First-principles data

MgTa2O6 in P-31m, (10-12) surface | r2SCAN | surface energy: 0.83 J/m²
lanthanum yttrium oxide in C2, monoclinic, (001) surface | r2SCAN | surface energy: 1.01 J/m²
cobalt blue (CoAl2O4), (311) surface | r2SCAN (remark: may be polar) | surface energy: 1.93 J/m²
MgNi7Si4O16 in R-3m, (11-26) surface | r²SCAN+U | surface energy: 1.96 J/m²
In4SbAsP2 in I-4, (102) surface | r²SCAN+rVV10 | surface energy: 0.71 J/m²
Pt8Cu7In3 in Cmmm, (100) surface | r²SCAN+rVV10 | surface energy: 1.94 J/m²
NaNi2AlO6 in Pmm2, (010) surface, no spin | r²SCAN+U+rVV10 (remark: may be polar) | surface energy: 0.49 J/m²
Li2AgAsS4 in I-4, (213) surface | r²SCAN+rVV10 (remark: may be polar) | surface energy: 0.52 J/m²
perovskite InCrO3, (140) surface | r²SCAN+U | surface energy: 1.84 J/m²
YAgTe2 in P-421m, (101) surface | r²SCAN+rVV10 | surface energy: 0.61 J/m²
Na8Al6HSi6O26Br in P1, triclinic, (1-11) surface | r2SCAN | surface energy: 1.15 J/m²
Pt2GaAl in P21, (010) surface | r²SCAN+rVV10 | surface energy: 1.65 J/m²
KLi2VTe4 in I-42m, tetragonal, (301) surface | r²SCAN+rVV10 (remark: perhaps lowered by a distortion) | surface energy: 0.28 J/m²
BiGeSe2I in C2/m, monoclinic, (100) surface | r²SCAN+D4 | surface energy: 0.19 J/m²
hexagonal zirconium monoxide in P-62m, hexagonal, (11-22) surface | PBEsol | surface energy: 1.80 J/m²
Hf4CuAu3 in Pmm2, orthorhombic, (021) surface | PBEsol | surface energy: 1.77 J/m²